Simulation summary

Compound & Space group & System & Functional & Remark & Result \\
\hline
HfSn₃S₇Se & R3m, rhombohedral & neutral S-site vacancy (site 1 of 3), relative to the pure elements, supercell of 24 atoms & mBEEF & doubtful: it includes the strain energy of another functional's geometry & defect formation energy 1.5 eV \\
Ba₃MoO₆ & C2/m, monoclinic & Lu at the Ba position (6-fold site), substitution level 1/12 & r²SCAN & - & net spin moment of the cell 1 μB; largest spin moment on one atom 0.293 μB \\
TaPtSe₂Te₂ & Pm, monoclinic & 2D sheet, 2-layer slab & r2SCAN+D3(BJ) & doubtful: the average over energy may be far from the value at the Fermi level itself, and can even change the other way & density of states within about 0.2 eV of the Fermi level 0.538 states/eV per atom \\
TiPtAu(001) slab & P4/nmm, tetragonal & 8.5 Å thick & HSE & - & calculated band gap 0.0 eV \\
CaMgY₂(110) slab & P4/mmm, tetragonal & 7.9 Å thick & HSE & - & density of states within about 0.2 eV of the Fermi level 0.893 states/eV per atom \\
Hf₃TiSe₆Te₂ & P2/m, monoclinic & I at the Se position (next to 3 Hf), substitution level 1/24 & rVV10 & - & density of states within about 0.4 eV of the Fermi level 0.380 states/eV per atom \\
hexagonal Ni₃Sn & - & Sb at the Sn position, substitution level 1/6 & HSE & doubtful: it includes the strain energy of another functional's geometry & substitution energy -0.1 eV \\
infinite-layer CaCuO₂ & - & Lu at the Ca position, substitution level 1/8 & r²SCAN & - & density of states within about 0.4 eV of the Fermi level 0.162 states/eV per atom \\